crystal  space group  case  method  remark  result
N5S5Cl  C2/c  As substituting for N (site 1 of 3), 1 in 20  r2SCAN+D3(BJ)-ATM  -  substitution energy -0.04 eV
ZrPdIn2 intermetallic  Cmcm, orthorhombic  (001) surface, 10.4 Å slab  DFT (r2SCAN)  -  E_vac − EF 4.15 eV
YZnGa5 intermetallic  P4/mmm, tetragonal  substitutional In on the Ga site (InGa) (11-fold site), substituted fraction x = 1/20  DFT (r2SCAN)  -  substitution energy 0.14 eV
B2 Ca1 O6 Y1  R-3, rhombohedral  -  DFT (LDA)  -  electronic density of states near the Fermi level (within about 0.4 eV) 0.523 states/eV per atom
La2CuSn6 intermetallic  Amm2, orthorhombic  (010) surface, 6.7 Å slab  HISS  doubtful: it includes the strain energy of another functional's geometry  surface energy per unit area 0.87 J/m2
RbLiSnBr6  P312  -  hybrid DFT (HSE06)  -  mass per unit volume 3.498 g/cm³; mean nearest-neighbor separation 2.732 Å; a-axis lattice constant 6.987 Å; cell parameter along the c axis 7.753 Å; average bond length from Br to its 2 closest atoms 2.684 Å
zirconium niobium nitride Zr4NbN4  I4/m, tetragonal  -  PET-MAD-S 1.6 (machine-learned potential)  -  elastic constant C44 101.1 GPa; polycrystalline Poisson's ratio ν (Hill average) 0.258; speed of sound (longitudinal, polycrystalline) 7.120 km/s; isotropic aggregate VS 4.066 km/s; Debye temperature from elastic constants 571.0 K
TaPt8 intermetallic  I4/mmm, tetragonal  -  EAM (force field)  -  bulk modulus K 247 GPa
Hf3Ta3NbC7  I4mm  -  DFT (r2SCAN)  -  a-axis lattice constant 3.210 Å; cell parameter along the c axis 31.70 Å
Hf3Ge2  P4/mbm  -  MN15-L  -  electronic density of states near the Fermi level (within about 0.4 eV) 0.630 states/eV per atom
Nb3W  R-3m  (0001) surface, 4.6 Å film  hybrid DFT (HSE06)  -  electronic density of states near the Fermi level (within about 0.2 eV) 0.891 states/eV per atom
CoCu2Al4 intermetallic  Cm, monoclinic  (010) surface, 6.9 Å slab  hybrid DFT (HSE06)  -  E_vac − EF 4.07 eV
zirconium rhodium arsenide ZrRhAs  P-62m, hexagonal  (10-10) surface, 17.2 Å slab  DFT-PBEsol  doubtful: the cell's symmetry or starting geometry may have kept it from a lower structure  surface energy per unit area 2.17 J/m2
Mo  -  substitutional Rh (RhMo), substituted fraction x = 1/32  hybrid DFT (HSE06)  doubtful: it includes the strain energy of another functional's geometry  substitution energy 0.62 eV
BaMg5Au2 intermetallic  Immm, orthorhombic  substitutional Ca on the Mg site (CaMg) (2-fold site), substituted fraction x = 1/20  DFT-PBEsol  -  substitution energy 0.09 eV
strontium ruthenium iron germanide SrRuFeGe2  I-4m2, tetragonal  (100) surface, 4.1 Å slab  DFT-PBEsol  -  electronic density of states near the Fermi level (within about 0.2 eV) 0.823 states/eV per atom; degree of spin polarisation around EF -28.60 %; largest on-site spin moment 2.326 Bohr magnetons
C4 Hf5 N1  C2/m, monoclinic  neutral O interstitial defect (O_i), supercell of 30 atoms  BEEF-vdW  -  electronic density of states near the Fermi level (within about 0.4 eV) 0.161 states/eV per atom
ordered Ge0.5Si0.5O2(010) surface  Cmmm, orthorhombic  6.1 Å slab  DFT-PBEsol  -  conduction band minimum below the vacuum level 5.50 eV
Fe2IrCo5  I4/mmm  -  r2SCAN+rVV10  -  electronic density of states near the Fermi level (within about 0.4 eV) 0.669 states/eV per atom; degree of spin polarisation around EF -62.87 %; largest on-site spin moment 2.997 Bohr magnetons
V5Mn6Ga intermetallic  C2/m, monoclinic  -  BLYP  doubtful  electronic density of states near the Fermi level (within about 0.4 eV) 0.757 states/eV per atom; degree of spin polarisation around EF -12.32 %; largest on-site spin moment 1.709 Bohr magnetons
Fe6Co intermetallic  R-3m, rhombohedral  (0001) surface, 5.7 Å slab  PBEsol+SOC  -  surface energy per unit area 3.15 J/m2
Y2ScAlO6  R-3  (11-20) surface, 8.2 Å film  DFT (r2SCAN)  -  ionization potential (IP) 6.28 eV
C4 Mo1 N1 Ti4  R-3m, rhombohedral  -  hybrid DFT (HSE06)  -  electronic density of states near the Fermi level (within about 0.4 eV) 0.259 states/eV per atom
Br1 Po1 Sc1  Pmmn, orthorhombic  sheet, number of layers: 2  rVV10  -  cleavage energy Ecl 0.29 J/m2